DFT results

With DD-RSH-CAM, we obtain for B_Ga in cubic ordered Ga0.75Al0.25P [P-43m] (atomically ordered alloy) a distance between B and its nearest neighbor P in the 0 charge state of 2.06 Å and a magnitude of the B displacement from its lattice site for defect charge 0 of 0.01 Å.